DFT results

At the DFT-r2SCAN level, FeRhPd2 (P4/mmm) (on the lattice of FeRhNi2) shows a magnetization M of 1.14 μB per atom.